Computed values

1. Ge1 Ni1 P3(010) (Cc, No. 9), 5.3-Å-thick slab: r2SCAN meta-GGA average nearest-neighbour interatomic distance 2.186 Å, film thickness (nucleus to nucleus) 3.756 Å, smallest interatomic separation 2.099 Å